First-principles data

compound & symmetry & theory & remark & result \\
\hline
BaMg$_2$Sb$_2$(10$\bar{1}$1) grown on molybdenum diselenide (0001), fit 2 & - & r²SCAN+rVV10 & - & work of interfacial separation 0.377 J m⁻²; minimum distance across the interface d$_{min}$ 2.89 angstrom; interfacial dipole -0.346 eV \\
yttrium niobate (22$\bar{1}$) grown on copper selenophosphate (010) & - & r²SCAN+rVV10 & - & work of interfacial separation 0.638 J m⁻²; minimum distance across the interface d$_{min}$ 2.02 angstrom; interfacial dipole -0.235 eV \\
YGa$_2$(11$\bar{2}$0)/barium orthostannate (001) & - & r²SCAN+rVV10 with HSE06 band edges & this method failed a lab check: a barrier's change between two metals on one substrate & Schottky barrier to the conduction band 1.27 eV; Schottky barrier to the valence band 3.15 eV \\
rhombohedral Ti$_8$C$_5$ (titanium carbide) & #166 & r2SCAN & - & density ρ 4.58 g/cm3; energy above the convex hull of competing phases 21 meV atom⁻¹; cohesive energy 6.66 eV per atom; Fermi-level density of states 0.34 per eV per atom \\
Fm-3m Au(110) on Pn-3m Ag2O(110), fit 2 & - & r²SCAN+rVV10 & - & minimum distance across the interface d$_{min}$ 2.58 angstrom; interfacial dipole 0.318 eV \\
tin(100) grown on iron(100), fit 4 & - & r²SCAN+rVV10 & - & work of interfacial separation 2.51 J m⁻²; minimum distance across the interface d$_{min}$ 2.60 angstrom; contact potential across the interface 0.342 eV \\
cuprous oxide (110)/calcium metaborate (001) junction & - & r²SCAN+rVV10 with HSE06 band edges & - & valence-band edge of Cu$_2$O above that of CaB$_2$O$_4$ 4.07 eV; conduction-band edge of Cu$_2$O above that of CaB$_2$O$_4$ -1.19 eV \\
niobium(100)/cubic lanthanum aluminate (100), fit 2 & - & r²SCAN+rVV10 with HSE06 band edges & this method failed a lab check: a barrier's change between two metals on one substrate & Schottky barrier to the conduction band 0.740 eV; Schottky barrier to the valence band 4.13 eV \\
Fm-3m Au(111) on Pnma SrCO3(100), fit 2 & - & r²SCAN+rVV10 & this method failed a lab check: work of separation & work of interfacial separation 0.542 J m⁻² \\
tetragonal Ti-Zn compound TiZn & #123 & r2SCAN & - & net spin moment 0.00 Bohr magnetons per atom \\
hafnium diselenide/Mo$_x$W$_{1-x}$S$_2$ (x = 0.25) van der Waals heterostructure & - & r²SCAN+rVV10 with HSE06 band edges & this method failed a lab check: barrier for holes & valence-band edge of Mo$_{0.25}$W$_{0.75}$S$_2$ above that of HfSe$_2$ -0.0947 eV \\
silicon ditelluride (0001) grown on molybdenum(111), fit 2 & - & r²SCAN+rVV10 & - & work of interfacial separation 2.53 J m⁻²; minimum distance across the interface d$_{min}$ 2.53 angstrom; contact potential across the interface 1.25 eV \\
Fm-3m HoTe(100) on P3121 B2O3(01-11) & - & r²SCAN+rVV10 & this method failed a lab check: work of separation & work of interfacial separation 0.538 J m⁻² \\
P-4m2 Si3Ge(210) [diamond structure (310)] on I-42d CuAlTe2(001) & - & r²SCAN+rVV10 & - & work of interfacial separation 1.05 J m⁻²; minimum distance across the interface d$_{min}$ 2.35 angstrom; interfacial dipole -0.572 eV \\
silver(100) grown on RuGa$_2$(111) & - & r²SCAN+rVV10 & - & minimum distance across the interface d$_{min}$ 2.49 angstrom; interfacial dipole -0.409 eV \\
hafnium ditelluride (0001) grown on hexagonal cobalt(0001) & - & r²SCAN+rVV10 & - & work of interfacial separation 1.21 J m⁻²; minimum distance across the interface d$_{min}$ 2.50 angstrom; contact potential across the interface -0.362 eV \\